Within r2SCAN, vacancy-assisted Sn migration in NiAl (Pm-3m) (starting from Sn on Ni's site and a vacancy of Ni, whose lowest pair has Sn moved to Al's site) is found to have a m_Sn at the TS of 0 μ_B, a relaxation volume at the saddle point of 17.2 Å^3, a minimum Sn-Ni distance at the transition state of 2.41 angstrom and a minimum Sn-Al distance at the transition state of 2.71 angstrom.